{"compound": "CoPd2PtSi4", "space_group": "Pm", "system": "+2% uniaxial strain along [010]", "method": "DFT (PBEsol)", "first-shell Si bond distance (max.) [Å]": 2.655, "average transverse strain [%]": -0.803}
{"compound": "GeSi2O6", "space_group": "C2", "system": "-0.75% biaxial strain in the (100) plane", "method": "DFT (PBE)", "first-shell Si bond distance (max.) [Å]": 1.647, "strain perpendicular to the (100) plane [%]": 0.436}
{"compound": "ordered Sn0.5Ge0.25Si0.25O2", "space_group": "Pm", "system": "+3% biaxial strain in the (001) plane", "method": "DFT (PBEsol)", "first-shell Si bond distance (max.) [Å]": 1.952, "strain perpendicular to the (001) plane [%]": -3.429}
{"compound": "FeB-type zirconium monosilicide", "system": "-2.4% biaxial strain in the (001) plane", "method": "DFT (PBEsol)", "first-shell Si bond distance (max.) [Å]": 2.879, "strain perpendicular to the (001) plane [%]": 1.254}